Compound  Space group  Method  Minimum Pd–Cu interatomic distance [Å]  NN Pd–Pd separation [Å]  Minimum Cr–Pd interatomic distance [Å]
Cr2Pd9Cu  P4/mmm  r2SCAN meta-GGA  2.72  2.72  2.74